Simulation summary

- Sr2IrGe (Amm2): r2SCAN DOS within ~0.2 eV of EF 0.490 states/eV per atom, Fermi velocity averaged over the Fermi surface 4.327 10⁵ m/s, Drude ħω_p (rms average over x, y and z) 3.471 eV, (ρλ)_avg over directions 22.92 10⁻¹⁶ Ω m²
- Na2RuBr6 (R-3): TM DOS within ~0.2 eV of EF 0.464 states/eV per atom, spin polarization around the Fermi energy -99.74 %, highest spin moment of any atom 1.409 μ_B